Formula & Space group & Theory & Density of states within about 0.4 eV of the Fermi level [states/eV per atom] \\
\hline
Sc$_{2}$Pd$_{2}$Ag & P4/mbm & PBEsol & 0.702 \\